Computed values

Within r2SCAN on HSE06 geometries, vanadium replacing Mg in rock-salt MgO (charge +2, spin 1/2, about D4h symmetry, nucleus: Mg with 6 O at 2.06 to 2.13 Å, 3.01 Å from the atom with the most spin, mean of 4 alike) (remark: the isotropic part lacks core polarization) is found to have an isotropic ²⁵Mg hyperfine coupling a of -1.63 MHz and an axial ²⁵Mg hyperfine coupling b (A∥ = a + 2b) of -0.21 MHz. Within HSE, the C–Mg complex (C_O–Mg_Zr) in monoclinic ZrO2 in P21/c, No. 14 (charge -1, spin 1/2, on the O site with 3 Zr at a mean 2.09 Å, about C1 symmetry, nucleus: Mg with 6 O at 2.03 to 2.43 Å and 1 C at 2.50 Å, part of the defect, 2.5 Å from the atom with the most spin) (remark: this charge is never the stable one; the isotropic part lacks core polarization) is found to have an isotropic ²⁵Mg hyperfine coupling a of 0.63 MHz and an axial ²⁵Mg hyperfine coupling b (A∥ = a + 2b) of -0.13 MHz. Cd on Ga's site next to Mg on Ga's site in wurtzite GaN in P63mc (charge 0, spin 1, about Cs symmetry, nucleus: Mg with 4 N at 2.02 to 2.06 Å, part of the defect, 2.06 Å from the atom with the most spin) was studied in r2SCAN on HSE06 geometries (remark: the isotropic part lacks core polarization), where its isotropic ²⁵Mg hyperfine coupling a equals 2.04 MHz and its axial ²⁵Mg hyperfine coupling b (A∥ = a + 2b) equals -0.24 MHz. Within DD-PBE0 on HSE06 geometries, the Mg–Si complex (Mg_Ga–Si_Ga) in monoclinic Ga2O3 (charge +1, spin 1/2, on the Ga site with 4 O at a mean 1.84 Å and the Ga site with 6 O at a mean 2.00 Å, about C1 symmetry, nucleus: Mg with 6 O at 2.00 to 2.14 Å, part of the defect, 2.14 Å from the atom with the most spin) (remark: the isotropic part lacks core polarization) is found to have an isotropic ²⁵Mg hyperfine coupling a of 1.71 MHz and an axial ²⁵Mg hyperfine coupling b (A∥ = a + 2b) of -0.27 MHz. Within DD-PBE0 on HSE06 geometries, the Mg–P complex (Mg_Si–P_Si) in 4H-SiC (4H polytype, charge 0, spin 1/2, on the quasi-cubic site of Si and the quasi-cubic site of Si, about C1 symmetry, nucleus: Mg with 4 C at 2.06 to 2.19 Å, part of the defect, 2.19 Å from the atom with the most spin) (remark: the isotropic part lacks core polarization) is found to have an isotropic ²⁵Mg hyperfine coupling a of 5.41 MHz and an axial ²⁵Mg hyperfine coupling b (A∥ = a + 2b) of -3.02 MHz. Within r2SCAN on HSE06 geometries, the Mg–vacancy complex (Mg_Ti–v_O) in tetragonal SrTiO3 (charge +1, spin 1/2, on the O site with 4 Sr and 2 Ti at a mean 2.49 Å, about C1 symmetry, nucleus: Mg with 5 O at 1.94 to 2.01 Å, part of the defect, 4.21 Å from the atom with the most spin) (remark: this charge is never the stable one; some of the distortion may be the host's own; the isotropic part lacks core polarization) is found to have an isotropic ²⁵Mg hyperfine coupling a of -0.01 MHz and an axial ²⁵Mg hyperfine coupling b (A∥ = a + 2b) of -0.04 MHz. The Hf–Mg complex (Hf_Al–Mg_Al) in wurtzite AlN in P63mc, No. 186 (charge +1, spin 1/2, about Cs symmetry, nucleus: Mg with 4 N at 1.99 to 2.18 Å, part of the defect, 2.18 Å from the atom with the most spin) was studied in PBEsol on HSE06 geometries (remark: the isotropic part lacks core polarization), where its isotropic ²⁵Mg hyperfine coupling a equals 3.82 MHz and its axial ²⁵Mg hyperfine coupling b (A∥ = a + 2b) equals -1.44 MHz. Within r2SCAN on HSE06 geometries, the F–Mg complex (F_O–Mg_Hf) in m-HfO2 (charge 0, spin 1/2, on the O site with 3 Hf at a mean 2.08 Å, about C1 symmetry, nucleus: Mg with 1 F at 2.07 Å and 6 O at 2.13 to 2.40 Å, part of the defect, 2.17 Å from the atom with the most spin) (remark: this charge is never the stable one; the isotropic part lacks core polarization) is found to have an isotropic ²⁵Mg hyperfine coupling a of 2.10 MHz and an axial ²⁵Mg hyperfine coupling b (A∥ = a + 2b) of -0.21 MHz.